When a boron-for-carbon substitution (site 2 of 3) in moissanite-6H (silicon carbide) (substituted fraction x = 1/24) is calculated with MACE-MPA-0 (machine-learned potential), the substitution energy is 1.7 eV.
When an oxygen-for-nitrogen substitution (next to 3 Al and 1 In) in monoclinic ScInAl₂N₄ in Pm, no. 6 (substituted fraction x = 1/16) is calculated with MACE-MPA-0 (machine-learned potential), the substitution energy is -2.2 eV.